Computed values

Compound; Space group; Method; Reflectivity at 450 nm [%]; Reflectivity at 550 nm [%]; Reflectivity at 633 nm [%]; Reflectivity at 650 nm [%]
L12 Mn3Rh; Pm-3m; r2SCAN meta-GGA; 57; 60; 58; 59
Sc10Ge6C; P-31m; r2SCAN meta-GGA; 46; 47; 46; 46
Cr-Mn-Ru-Sn compound CrMnRuSn; F-43m; r2SCAN meta-GGA; 41; 45; 48; 49
TbPt2Si2 (terbium platinum silicide); I4/mmm; r2SCAN meta-GGA; 42; 50; 52; 54
AgMg5Se6 (silver magnesium selenide); C2/m; r2SCAN meta-GGA; 17; 13; 11; 11
Sr2Pt4P3 (strontium platinum phosphide); I-4m2; r2SCAN meta-GGA; 36; 43; 45; 46
Zn-Ga compound Zn5Ga; Amm2; r2SCAN meta-GGA; 84; 81; 75; 73
La-Pt-Ag compound La2Pt15Ag2; R-3m; r2SCAN meta-GGA; 57; 58; 62; 62
Ca3Pd3Cu2; Cmcm; r2SCAN meta-GGA; 42; 50; 54; 55
Zr3InN (zirconium indium nitride); Pmmm; r2SCAN meta-GGA; 50; 51; 53; 53
Ba2GaAl4Si3 (barium gallium aluminum silicide); P-4m2; r2SCAN meta-GGA; 56; 56; 53; 53
Ta-Cr-Mn compound Ta2CrMn; Fm-3m; r2SCAN meta-GGA; 59; 54; 55; 54
Zr4TiSiSb2; I4/mcm; r2SCAN meta-GGA; 39; 43; 48; 50
Pt-Cu compound Pt7Cu3; C2/m; r2SCAN meta-GGA; 66; 72; 74; 74
BaSrAg2O4 (barium strontium silver oxide); I4/mmm; r2SCAN meta-GGA; 14; 24; 43; 46
BiPtTe (bismuth platinum telluride); P213; r2SCAN+rVV10; 57; 52; 55; 55